* CsRbLi2Hg2S4 [Cmm2]: PET-MAD-S 1.6 (machine-learned potential) V/N 27.0 A^3/atom
* HfSnSe2Te2 [P3m1, No. 156]: vdW-DF3-opt2 V/N 28.6 A^3/atom
* KLiS [P4/nmm, No. 129]: PET-OMAD-S (machine-learned potential) V/N 21.0 A^3/atom
* SrSnWO6 [P312]: MS-PBEl V/N 15.1 A^3/atom
* InAlS3 [R3c, No. 161], uniaxially strained by -4.5% along [0001]: GGA-PBEsol V/N 18.8 A^3/atom
* W5MoN6 [P3m1, No. 156]: AM05 V/N 11.5 A^3/atom
* InAl4Sb4As [Cm, No. 8]: HSE V/N 28.9 A^3/atom
* Ta3NbSe8 [R3m, No. 160]: r2SCAN+D3(BJ) V/N 22.1 A^3/atom
* AuIn [P4/nmm]: GGA-PBEsol V/N 20.7 A^3/atom
* RaAuSeF [P4/nmm, No. 129], -0.5% isotropic strain within the (110) plane: GGA-PBEsol V/N 22.4 A^3/atom
* Cd4S2SeTe [R3m, No. 160], uniaxially strained by +1.5% along [1-100]: vdW-DF-cx V/N 28.3 A^3/atom
* Fr2LuAgBr6 [Fm-3m], -0.75% uniaxial strain along [110]: r2SCAN+D3(BJ)-ATM V/N 34.6 A^3/atom
* TiSi3C4 [Amm2, No. 38], uniaxially strained by +2.25% along [010]: GGA-PBEsol V/N 11.1 A^3/atom
* vacancy-ordered double perovskite Cs2ZrBr6 [Fm-3m]: rev-vdW-DF2 V/N 35.4 A^3/atom
* barium carbodiimide [C2/m, No. 12]: PET-OMAD-S (machine-learned potential) V/N 20.1 A^3/atom
* Cd3Pt4In [I4/mmm, No. 139]: PET-OMAD-S (machine-learned potential) V/N 16.8 A^3/atom